When interstitial oxygen in AlAs (aluminum arsenide) (electrically neutral) is calculated with DFT (r2SCAN) (remark: rough, as an atom is too loosely held to be harmonic), the stretching force constant between O and Al (the nearest Al) is 22.7 eV/Å², the stretching force constant between O and As (the nearest As) is 22.9 eV/Å², the stretching force constant between O and As (the 2nd nearest As) is 1.6 eV/Å², the stretching force constant between O and Al (the 2nd nearest Al) is 0.2 eV/Å² and the stretching force constant between O and Al (the 3rd nearest Al) is 0.3 eV/Å².